Within DFT (r2SCAN), La2FeTiPN3 (P4/nmm) is found to have an energy of formation of -1.53 eV per atom.
Ga2ZnSiO6 (#14) was studied in DFT (r2SCAN), where its energy of formation equals -2.23 eV per atom.
Within DFT (r2SCAN), strontium scandium indium antimonide (Sr3ScInSb4) (#8) is found to have an energy of formation of -1.04 eV per atom.
Within r2SCAN+rVV10, lanthanum magnesium tin telluride (La2MgSnTe6) (#25) is found to have an energy of formation of -1.22 eV per atom.
Within r2SCAN+rVV10, scandium manganese phosphide (ScMn3P3) (#11) is found to have an energy of formation of -0.80 eV per atom.
Within r2SCAN+rVV10, WSb2F (#129) is found to have an energy of formation of -0.14 eV per atom.
molybdenum rhenium oxide (MoReO6) (#201) was studied in r2SCAN+U, where its energy of formation equals -1.86 eV per atom.
As measured, Ti2O3 (β, R-3c) has a formation enthalpy of -1520.9 kJ/mol (298 K). Ti2O3 (C2) was studied in r2SCAN+U, where its energy of formation equals -3.14 eV per atom.
Within DFT (r2SCAN), Mg3Zn2O5 (P3m1) is found to have an energy of formation of -2.38 eV per atom.
yttrium iron molybdenum oxide (Y2FeMoO6) (#14) was studied in hybrid DFT (HSE06), where its energy of formation equals -2.73 eV per atom.
As measured, Mn2O3 (Mn2O3 type, Ia-3) has a formation enthalpy of -232.1 kcal/mol (298 K). Within r2SCAN+U, manganese(III) oxide (#15) is found to have an energy of formation of -1.98 eV per atom.
intermetallic AgGaSn2Bi4 (#8) was studied in r2SCAN+rVV10, where its energy of formation equals 0.02 eV per atom.
aluminum iridium oxide (Al2IrO6) (#136) was studied in DFT (r2SCAN), where its energy of formation equals -2.13 eV per atom.
aluminum tin fluoride (Al3Sn2F17) (#15) was studied in DFT (r2SCAN), where its energy of formation equals -3.26 eV per atom.
Within r2SCAN+U, rubidium ferrite (#19) is found to have an energy of formation of -1.78 eV per atom.
Within DFT (r2SCAN), Mn2Ti3N5 (I4/mmm) is found to have an energy of formation of -1.40 eV per atom.
AgBi2SbO6 (R-3m) was studied in r2SCAN+rVV10, where its energy of formation equals -1.13 eV per atom.
Within DFT (r2SCAN), strontium scandate (#11) is found to have an energy of formation of -3.61 eV per atom.
Within DFT-PBEsol, NbV3Cr4Al4 (P-3m1) is found to have an energy of formation of -0.03 eV per atom.
intermetallic La2SnBi (#63) was studied in DFT (r2SCAN), where its energy of formation equals -1.08 eV per atom.
Within DFT (r2SCAN), Sn2Cr14Ni8Be7O40 (#6) is found to have an energy of formation of -2.13 eV per atom.
lutetium nickel oxide (LuNiO2) (#12) was studied in r2SCAN+U, where its energy of formation equals -2.46 eV per atom.
tantalum molybdenum oxide (Ta2MoO7) (#14) was studied in r2SCAN+U+rVV10, where its energy of formation equals -2.83 eV per atom.
In experiments on La2Al2O6 (R-3c), the formation enthalpy is -3588 kJ/mol (298 K). Within DFT (r2SCAN), lanthanum aluminate (#148) is found to have an energy of formation of -3.31 eV per atom.